Computed values

When CdCl2 (R-3m) is calculated with r²SCAN+D4, the minimum energy spacing between the highest and second-highest valence bands near the band edge is 0.00 eV, the minimum eigenvalue of the hole effective-mass tensor is 1.15 m_e, the mh* along the heaviest direction is 2.60 m_e and the splitting between the top two valence bands at the VBM is 0.08 eV.